Computed values

Formula	Symmetry	Case	Functional	ΔE_f [eV]
intermetallic Ru₆Ga₅Al	Pmmm	neutral Ga monovacancy (site 2 of 3), 24-atom supercell, elemental reference states	PBE	3.1